Computed values

CdSeMoO<sub>6</sub>, two-dimensional (2D) nanosheet / r2SCAN / EA: 5.11 eV